Computed values

compound & space group & system & method & remark & result \\
\hline
Au2Ba3Ge4 & - & (001)-oriented slab, roughly 9 angstroms thick, using the ordered phase's crystallographic axes, outermost barium atoms replaced by calcium & DFT-PBEsol & - & E_vac − EF 3.89 eV \\
Co2AlGe & Fm-3m & neutral Al-on-Ge antisite, 32-atom cell & DFT-r2SCAN & - & mean outward relaxation of the nearest neighbours around the defect 0.023 Å; largest displacement magnitude among host-lattice atoms 0.028 Å \\
In5YCa4 & P4/mmm & - & SevenNet-l3i5 (machine-learned potential) & without LO-TO splitting & highest optical phonon frequency at Γ 144 cm^-1 \\
Ga3RhY2 & P63/mmc & - & DFT-r2SCAN & - & a 5.488 Å; lattice parameter c 8.589 Å; density 7.263 g/cm³; average distance from each atom to its closest neighbor 2.789 Å; minimum interatomic distance 2.656 Å \\